Simulation summary

Crystal, Space group, Case, Theory, Remark, Result
BaSr(SeO4)2, "R-3, rhombohedral", CB electrons, HSE06 + spin-orbit coupling, -, thermoelectric power at 600 K and a carrier density of 1e+18 cm⁻³ -498 uV/K; thermoelectric power at 600 K and a carrier density of 1e+19 cm⁻³ -303 uV/K; thermoelectric power at 600 K and a carrier density of 1e+20 cm⁻³ -128 uV/K
Pt3Bi2S2, "I213, cubic", CB electrons, r2SCAN + spin-orbit coupling, "The undoped crystal's own electrons and holes change the coefficient by 10 μV/K or more up to 10²¹ per cm³ at 300 K, up to 10²¹ at 600 K and up to 10²¹ at 900 K, and the second set's often at heavier doping and lower temperature too. Those values hang on the overlap, and on giving electrons and holes the same relaxation time. r2SCAN can close a real gap", thermoelectric power at 600 K and a carrier density of 1e+18 cm⁻³ -14 uV/K; thermoelectric power at 600 K and a carrier density of 1e+19 cm⁻³ -14 uV/K; thermoelectric power at 600 K and a carrier density of 1e+20 cm⁻³ -14 uV/K; thermoelectric power at 600 K and a carrier density of 1e+21 cm⁻³ -9 uV/K
AgAlCr4Se8, F-43m, at 600 K, DFT-r2SCAN, -, cutoff frequency for 50% of the phonon heat transport in 100 nm grains 44 cm-1; cutoff frequency for 90% of the phonon heat transport in 100 nm grains 124 cm-1
AgCuGa2Se4, "I-4, tetragonal", CB electrons, r2SCAN + spin-orbit coupling, "The undoped crystal's own electrons and holes change the coefficient by 10 μV/K or more up to 10¹⁸ per cm³ at 900 K, and the second set's often at heavier doping and lower temperature too. Those values hang on the gap, and on giving electrons and holes the same relaxation time. r2SCAN usually makes a gap too narrow. HSE06 gives these bands a gap of 1.28 eV", thermoelectric power at 600 K and a carrier density of 1e+18 cm⁻³ -280 uV/K; thermoelectric power at 600 K and a carrier density of 1e+19 cm⁻³ -119 uV/K
lanthanum chromium borate, "R32, rhombohedral", -, r2SCAN+U, -, "u_rms,∥c(La, 298 K) 0.081 angstrom; √⟨u_⊥c²⟩ of La at 298 K 0.077 angstrom; u_rms,∥c(Cr, 298 K) 0.063 angstrom; √⟨u_⊥c²⟩ of Cr at 298 K 0.056 angstrom; u_rms,∥c(B, 298 K) 0.076 angstrom; √⟨u_⊥c²⟩ of B at 298 K 0.064 angstrom"
Rb3Sb2Br9, "P-3m1, trigonal", CB electrons, HSE06 + spin-orbit coupling, -, thermoelectric power at 300 K and a carrier density of 1e+18 cm⁻³ -562 uV/K; thermoelectric power at 300 K and a carrier density of 1e+19 cm⁻³ -366 uV/K; thermoelectric power at 300 K and a carrier density of 1e+20 cm⁻³ -179 uV/K; thermoelectric power at 300 K and a carrier density of 1e+21 cm⁻³ -31 uV/K
MgHfO3, R-3, at 300 K, DFT-r2SCAN, -, heat-carrier mean free path (median) 80 nm; median speed of heat-carrying phonons 3.1 km s⁻¹; median lifetime of heat-carrying phonons 21 ps
Y3SbO7, "P-1, triclinic", at 300 K, DFT-r2SCAN, -, lattice thermal conductivity 4.4 W/(m K); isotopically pure κph 4.4 W/(m K); lattice contribution to the thermal conductivity with 100 nm grains 2.9 W/(m K); thermal diffusivity due to phonons 1.8 mm²/s; constant-volume volumetric heat capacity ρc_v 2.43 MJ/(m³ K); Cv-weighted anharmonic phonon linewidth as % of frequency 2.5